gallium on the aluminum site near the Al$_{2}$O$_{3}$/GaN(0001) interface, 0.9 Å deep in a-Al$_{2}$O$_{3}$ on N-face GaN (000$\bar{1}$), interface 2, 1 N + 3 O neighbours / HSE06 hybrid DFT (remark: one site in one model; shallow levels aren't counted) / stable charge across the gap of GaN: 0.00 e
an N vacancy with added O near the interface of pseudomorphic Al0.25Ga0.75N on GaN(0001), 1.0 Å into the Al0.25Ga0.75N from interface 1, the Ga face, (0001), of GaN against Al0.25Ga0.75N / HISS (remark: one site in one model; shallow levels aren't counted) / stable charge across the gap of GaN: 1 e